Calculated properties

harmonic transition-state theory on RPBE//rev-vdW-DF2 gives the reaction Pt(CH3)2(CO)2* → Pt(CH3)2(CO)* + CO* on Si-terminated PtSi(011) (axes b < a < c) precovered with 5.7 Cl per nm² (periodic surface cell of 1.58 square nanometres) (remark: the surface itself rearranges; may be too fast, as any rise to the separated fragments isn't counted; the reactant is unbound in this method, so this means little) a log10 k_fwd (s⁻¹) at 200 °C of -4.2, a log10 k_fwd (s⁻¹) at 300 °C of -1.1 and a log10 k_fwd (s⁻¹) at 400 °C of 1.1.

r²SCAN+rVV10 gives the band of the bend of OH bonded to two Zn (the lower in wavenumber of 2 such; one mode per cell) at the reacting site after the step O-H* + O-ZnEt* → (O)2Zn* + C2H6 (earlier: ZnEt2 binds at O-H and loses Et as C2H6) on amorphous InGaZnO4 with 6.9 OH per nm² (1.2 nm² cell) (remark: such values missed their lab check in r2SCAN+rVV10; one small patch, and a learned potential made the glass; the product may have lower forms; less sure, as it couples to atoms that were held) a harmonic normal-mode frequency of 714 1/cm and a harmonic wavenumber after deuteration (H → D) of 519 1/cm.

optB88-vdW on rev-vdW-DF2 geometries gives an ordered monolayer of the amine C8H19N (R-NH2 → RNH2*, R = octyl) on bare β-Ga2O3(010) (remark: not checked against measurements; the uncoated surface has a lower, rebuilt form; a small difference, which magnifies errors; at one density or more, includes a rearrangement of the surface) a reaction energy per additional molecule as coverage goes from 1.46 to 2.91 nm⁻² (negative if favourable) of -2.2 eV and a reaction energy per additional molecule as coverage goes from 2.91 to 4.37 nm⁻² (negative if favourable) of -2.3 eV.

ωB97M-V/SMD//B3LYP-D4 predicts that the Ge–Ge bond-breaking reaction of N(CH3)4⁺/OH⁻ with GeH2(OH)-GeH3, a cluster model for germanium, in water (3 additional explicit water molecules, 1 M preassociated etchant, associative pathway) (remark: this method missed its lab check; the change with temperature is unreliable; ωB97M-V's barriers for Ge and SiGe are far above those from measured etch rates) has a ΔG‡ at 80 °C (maximum rise in G from the reactants or any prior minimum) of 79.4 kJ/mol and a log10(k_Eyring/s⁻¹) per bond at 80 °C with 1 mol/L pre-associated etchant of 1.1.

r²SCAN with semicore states gives an O atom (bonded to 4 In at 2.07 to 2.41 Å) in amorphous In2O3 (defect-free, quenched sample 7) (remark: such values missed their lab check; a learned potential made the glass) an electric quadrupole coupling constant C_Q of the O-17 nucleus of -3.06 MHz.

r²SCAN with HSE06 band edges gives Cu on Si's site in Si2CN4 (space group Aea2) (with chemical potentials relative to the elements of 0 eV for Cu and -2.98 eV for Si) (remark: the host itself is unstable; the chemical potentials are unsure; an unsure finite-size correction; not checked against measurements) a defect formation energy of the +3 charge state for EF at the valence band edge of 3.85 eV and a defect formation energy of the -3 charge state for EF at the valence band edge of 13.47 eV.

CCSD(T) with measured sublimation enthalpies gives the reaction Ni(acac)2(g) + Si2H6(g) → Ni(s) + 2 SiH3OC(CH3)(CHC(CH3)(O))(g) (acac: acetylacetonate) a heat of reaction at 298 K (ΔH) of -0.84 eV.

ωB97M-V/SMD//B3LYP-D4 gives the fourth transition state in the aqueous cleavage of the Si-O bond of SiF3-OSn(OH)3 (a cluster model of a silicate of Sn) by water (helped by H3PO4) (3 further explicit waters, etchant at 1 mol/L, associative path; at this point: Si-O breaks) a Si-O WBO (bond to leaving group) of 0.23, a q_IAO(central Si) of 2.05 e and an IAO charge on the leaving O of -0.83 e.